Computed values

* monoclinic GaBPSb (Cm), substitutional tin on the antimony site (Sn_Sb) (site 3 of 3), 1 of 6 replaced: OFR2 density of states within about 0.4 eV of the Fermi level 0.104 states/eV per atom
* orthorhombic Tl₂Cu₂GeTe₄ (Fmm2), neutral thallium antisite on the tellurium site (Tl_Te) (site 2 of 2), 36-atom supercell, elemental reference states: PBEsol formation energy 0.95 eV
* trigonal Cd₂ZnS₂Te (P3m1), neutral tellurium antisite on the cadmium site (Te_Cd) (site 1 of 4), 36-atom supercell, elemental reference states: PBEsol formation energy 2.52 eV
* rhombohedral Ga₂Al₃(101̄1) surface (R3̄m), thickness t = 5.0 Å: vdW-DF-C09 (remark: doubtful: it includes the strain energy of another functional's geometry) surface energy 0.97 J/m2
* tetragonal CsCdAs(100) surface (P4/nmm), thickness t = 11.5 Å: r²SCAN+rVV10 electron affinity 2.42 eV
* orthorhombic Nb₃TaC₃ (Cmcm): HSEsol density of states within about 0.4 eV of the Fermi level 0.356 states/eV per atom
* Ti3VTe6 (R-3), Zr substituting for Ti (6-fold site), 1 in 12: PBEsol lattice constant a 6.591 Å, lattice constant c 18.84 Å, mean distance from the doped site to its 6 nearest neighbours 2.829 Å, change in volume per atom 1.082 %
* orthorhombic Ba₂Mg₄In₃Ga (C222), substitutional tin on the indium site (Sn_In) (4-fold site), 1 of 9 replaced: r²SCAN substitution energy -0.36 eV